formula  space group  case  functional  lattice constant a [Å]  lattice constant b [Å]  lattice constant c [Å]  density [g/cm³]  mean distance to the nearest neighbour [Å]  shortest distance from S to its first shell of neighbours [Å]
Zr2TiSSe5  Cm, no. 8  -1% [010] uniaxial strain  r²SCAN+D3(BJ)  13.77  3.654  8.825  5.111  2.574  2.436